Simulation summary

Calculations on an atomically thin sheet of ZrTi$_{2}$SnSe$_{8}$ [C2/m] (2L) with MGGAC yield a calculated band gap of 0.00 eV.
With BEEF-vdW, we obtain for a neutral Si-on-Ge antisite (site 1 of 3) in Ge3Si6C [Imm2] (50-atom cell, from the pure elements) (remark: doubtful: it includes the strain energy of another functional's geometry) a defect formation energy of -0.21 eV.
Calculations on Pt$_{2}$AuPd$_{5}$ [I4/mmm] with PBEsol yield a density of states within about 0.4 eV of the Fermi level of 1.467 states/eV per atom.
With r2SCAN, we obtain for InGaNb2O8 [P2] a mean electron mass of 1.39 m_e.